DFT results

tetragonal Ba2HfNbO6 in P4/mmm / LAK / DOS within ~0.2 eV of EF: 0.249 states/eV per atom
Heusler Co2MoSi in Fm-3m / r²SCAN / DOS within ~0.2 eV of EF: 0.292 states/eV per atom / avg. Fermi velocity vF: 3.311 10⁵ m/s / spin polarization around the Fermi energy: 83.00 % / largest local magnetic moment (spin contribution): 1.460 Bohr magnetons
rhombohedral CHfSiW in R3m, +1.6% biaxial strain in the (0001) plane / WC / DOS within ~0.2 eV of EF: 0.223 states/eV per atom / avg. Fermi velocity vF: 3.416 10⁵ m/s
hexagonal PbSe2Ta in P-6m2 / LDA / DOS within ~0.2 eV of EF: 0.402 states/eV per atom / avg. Fermi velocity vF: 5.149 10⁵ m/s